DFT results

We ran r²SCAN on interstitial H (charge 0; as H on metal; nearest metals Zn at 1.8 Å, In at 2.7 Å, In at 3.0 Å, Zn at 3.4 Å and Zn at 3.5 Å) in amorphous InGaZnO4 with a low mass density of 5.24 g cm⁻³ (remark: not checked against measurements; a learned potential made the glass; this form is never the stable one in HSE06) and found that its standard deviation of the complete electron paramagnetic resonance line shape from hyperfine coupling to indium, gallium and hydrogen nuclei is 21.3 mT, its root-mean-square width of the entire electron spin resonance spectrum arising from indium, gallium and hydrogen hyperfine interactions (neglecting the nucleus that broadens it most) is 9.1 mT and its spin PR (fraction of the ~170-atom supercell) is 0.028.